Simulation summary

| crystal | symmetry | case | method | remark | result |
|---|---|---|---|---|---|
| BiGa3 | P6_3/mmc | (0001) facet, 11.5 Å thick film | r²SCAN-L | doubtful | D(E) averaged from about 0.2 eV below to about 0.2 eV above E_F 0.453 states/eV per atom |
| Cu2Ag3 | P4/mmm | Pd(Ag) defect (next to 12 Ag), sublattice concentration 1/24 | DFT-PBEsol | - | D(E) averaged from about 0.4 eV below to about 0.4 eV above E_F 0.287 states/eV per atom |
| GaAg2ScS4 | I-4 | Ag(i) (q = 0) defect, simulation box of 32 atoms | DFT (LDA) | - | computed largest E_g near the Fermi energy 1.571 eV; computed energy gap between occupied and unoccupied states 0.000 eV |
| Ga2Ta3N | P4_132 | - | PET-MAD-S 1.6 (machine-learned potential) | - | lowest ω_opt(Γ) (< 0 if imaginary) 105.3 cm^-1 |
| RhCaGe2 | C2/m | Cu(Rh) defect, sublattice concentration 1/8 | hybrid DFT (HSE06) | - | D(E) averaged from about 0.4 eV below to about 0.4 eV above E_F 0.356 states/eV per atom |
| TiBaF6 | - | (11-20) surface slab, ~7 Å thick, outermost F replaced by Br | DFT-PBEsol | - | computed E_g 2.01 eV |
| Ga2Co3Fe3 | Pmmm | Pt(Fe) defect (next to 4 Fe and 4 Ga), 16.7% Pt substitution | vdW-DF | - | D(E) averaged from about 0.4 eV below to about 0.4 eV above E_F 0.641 states/eV per atom; spin polarization near E_F -24.76 %; M_tot per cell 20.11 Bohr magnetons; maximum local spin moment 2.812 Bohr magnetons |
| Ga2Sc5Si | Fmmm | Ga(Si) (q = 0) defect, 32-atom simulation cell, with respect to the elemental phases | DFT (r2SCAN) | - | E_form 0.29 eV |
| Sc3PtC | Imma | - | DFT-PBEsol | - | D(E) averaged from about 0.4 eV below to about 0.4 eV above E_F 0.868 states/eV per atom |
| Hf3Co2Li3 | P-62m | - | DFT (r2SCAN) | - | D(E) averaged from about 0.4 eV below to about 0.4 eV above E_F 0.685 states/eV per atom |
| La14InAl | P4/mmm | neutral In interstitial, 32-atom cell, from the pure elements | DFT-PBEsol | - | E_form 0.21 eV |
| NaCsTe | P4/nmm | (100) facet, 10.5 Å thick film | HISS | - | computed E_g 2.73 eV |